Simulation summary

SnCdSe2, nanosheet, +3% uniaxial strain along a shortest lattice vector, other dimensions held by MACE-MPA-0+D3(BJ) (machine-learned potential) → energy difference ΔE with respect to the unstrained lattice 3.306 meV per atom, uniaxial membrane stress (negative in compression) 0.603 N/m
BN [F-43m], +1% biaxial strain in the (001) plane by GGA-PBE → energy difference ΔE with respect to the unstrained lattice 3.112 meV per atom, average in-plane normal stress (+ tensile, − compressive) 8.438 GPa
trigonal Te [P3121], +2% biaxial strain in the (0001) plane, other dimensions held by r²SCAN → energy difference ΔE with respect to the unstrained lattice 1.734 meV per atom, average in-plane normal stress (+ tensile, − compressive) 0.458 GPa
monoclinic YScTa2O8 [P2], +1.5% uniaxial strain along [100], other dimensions held by MACE-MPA-0 (machine-learned potential) → energy difference ΔE with respect to the unstrained lattice 2.261 meV per atom, uniaxial stress σ (positive in tension) 3.820 GPa
willemite-II Si3N4 [I-43d], +2% uniaxial strain along [111] by DFT-LDA → energy difference ΔE with respect to the unstrained lattice 5.723 meV per atom, uniaxial stress σ (positive in tension) 9.876 GPa
SbI3, nanosheet, -1.6% biaxial strain in its plane by r²SCAN → energy difference ΔE with respect to the unstrained lattice 2.112 meV per atom, mean in-plane 2D stress (positive = tensile) -0.341 N/m
rhombohedral Al2O3 [R3m], -0.75% uniaxial strain along [11-20] by GGA-PBE → energy difference ΔE with respect to the unstrained lattice 0.435 meV per atom, uniaxial stress σ (positive in tension) -1.850 GPa
tausonite (SrTiO3), -0.5% uniaxial strain along [001] by LAK → energy difference ΔE with respect to the unstrained lattice 0.379 meV per atom, uniaxial stress σ (positive in tension) -1.489 GPa
TiMo3N2 [Imm2], +1.5% shear strain between [010] and [100] by PET-MAD-S 1.6 (machine-learned potential) → energy difference ΔE with respect to the unstrained lattice 1.076 meV per atom, shear stress 1.948 GPa
CdHgS2 [P3m1], -3.6% biaxial strain in the (10-10) plane, other dimensions held by GGA-PBEsol → energy difference ΔE with respect to the unstrained lattice 30.28 meV per atom, average in-plane normal stress (+ tensile, − compressive) -5.542 GPa
Hf3SnO8 [Amm2], +3.6% biaxial strain in the (001) plane by DFT-LDA → energy difference ΔE with respect to the unstrained lattice 47.93 meV per atom, average in-plane normal stress (+ tensile, − compressive) 19.22 GPa
rhombohedral ordered FeGe0.25Si0.75 [R3], +1% biaxial strain in the (0001) plane by GGA-PBEsol → energy difference ΔE with respect to the unstrained lattice 3.040 meV per atom, average in-plane normal stress (+ tensile, − compressive) 4.449 GPa